Calculations on LaCoPdP2 [P4/nmm] with PET-OMat-S (machine-learned potential) (remark: without LO-TO splitting) yield a top zone-centre optical mode of 353 cm-1.
Calculations on In$_{4}$AlPAs$_{4}$ [No. 119] with PET-MAD-S 1.6 (machine-learned potential) (remark: without LO-TO splitting) yield a top zone-centre optical mode of 358 cm-1.